First-principles data

When C4Mg3N8Zn [R-3m, #166] is calculated with vdW-DF2, the highest zone-centre vibration of the computed cell is 2049 cm⁻¹ and the energy of mixing from MgCN2 and ZnCN2 in the R-3m structure is -0.553 meV/atom.